First-principles data

HfO2 with an IrSc overlayer
functional: r²SCAN
remark: a learned potential made the glass; this method failed a lab check: effective work function on HfO₂
effective metal work function: 3.647 eV

ZrO2 with a RuSb overlayer
functional: r²SCAN
remark: a learned potential made the glass; this method failed a lab check: effective work function on HfO₂
effective metal work function: 4.812 eV